{"compound": "monolayer WSe2", "system": "recoil ejection of Se from the surface, kick 25° from the outward normal at a random open azimuth to the Se atom, which has 3 Se-W bonds to the surface and is outermost, 1.51 nm² cell at 0 K, one trajectory after a recoil of 6.472 eV", "method": "r2SCAN molecular dynamics", "instantaneous restoring force experienced by Se at time 14.73 fs [eV/Å]": 3.66, "instantaneous restoring force experienced by Se at time 34.99 fs [eV/Å]": 3.15, "instantaneous restoring force experienced by Se at time 59.7 fs [eV/Å]": 1.87, "instantaneous restoring force experienced by Se at time 100.56 fs [eV/Å]": 0.29, "instantaneous restoring force experienced by Se at time 142.56 fs [eV/Å]": 0.13, "instantaneous restoring force experienced by Se at time 190.56 fs [eV/Å]": 0.13}